DFT results

compound, space group, system, functional, on-site force constant of Pb (softest direction) [eV/Å²], on-site force constant of Pb (intermediate direction) [eV/Å²], on-site force constant of Pb (stiffest direction) [eV/Å²]
ZnInGaO4, R3m, "lead incorporated on the indium sublattice, ordered approximant, net defect charge +1 e", DFT-r2SCAN, 13.3, 24.9, 24.9